Compound; Symmetry; Case; Method; Remark; Result
4H-SiC; P63mc; magnesium at the silicon position, 4H polytype, charge 0, spin 1, on the quasi-cubic site of Si, about Cs symmetry, nucleus: Si with 4 C at 1.85 to 1.89 Å, 1.85 Å from the atom with the most spin, mean of 2 alike; DD-PBE0 on HSE06 geometries; -; net spin on the atom (in its Voronoi cell) 0.005 electrons
beta-Si3N4; -; nitrogen antisite on the silicon site, charge 0, spin 1/2, about C1 symmetry, nucleus: Si with 4 N at 1.71 to 1.85 Å, 2.99 Å from the atom with the most spin; DD-PBE0 on HSE06 geometries; -; net spin on the atom (in its Voronoi cell) 0.010 electrons
diamond cubic Si; Fd-3m; beryllium at a substitutional site, charge -1, spin 1/2, about C3v symmetry, nucleus: Si with 4 Si at 2.36 to 2.38 Å, 5.77 Å from the atom with the most spin, mean of 3 alike; hybrid DFT (HSE06); probably depends on the cell's size; "net spin on the atom (in its Voronoi cell) 0.033 electrons; net s spin on the atom (in its PAW sphere) 0.002 electrons; net p spin on the atom (in its PAW sphere) 0.015 electrons; net d spin on the atom (in its PAW sphere) 0.001 electrons"
monoclinic HfO2; P21/c; interstitial Cu, charge 0, spin 1/2, about C1 symmetry, nucleus: Cu with 4 O at 1.95 to 2.37 Å and 4 Hf at 2.57 to 2.74 Å, part of the defect and with the most spin; PBEsol on HSE06 geometries; this charge is never the stable one; net spin on the atom (in its Voronoi cell) 0.254 electrons